| Crystal | System | Functional | Length of the new P-O bond in the product [Å] |
|---|---|---|---|
| α-cristobalite SiO2(101) with 4.9 single silanols per nm² | reaction O-P(NMe2)2* + H2O → O-P(NMe2)(OH)* + HNMe2 (co-reactant's ligand exchange; following O-H* + P(NMe2)3 → O-P(NMe2)2* + HNMe2; the grafted P is bonded to one O of the surface), 1.63 nm² cell | r²SCAN+rVV10 | 1.66 |